1. reaction Ru(acac)3* + O* → Ru(CH3C(O)CHC(CH2)O)(acac)2* + OH* on Ru(0001) precovered with 5.0 O per nm², 1.59 nm² cell, acac: acetylacetonate: rev-vdW-DF2 C-H distance in the transition state (breaking bond) 1.42 Å, H-O distance in the transition state (forming bond) 1.16 Å, magnitude of the transition state's imaginary frequency (rigid slab) 982 cm-1, net Bader charge on the adsorbate in the transition state -1.38 e, zero-point correction to the forward barrier -0.11 eV